- half-Heusler LuNiSb: PBEsol bulk modulus 107 GPa
- HfZn₃ [Fm-3m, cubic]: r2SCAN bulk modulus 111 GPa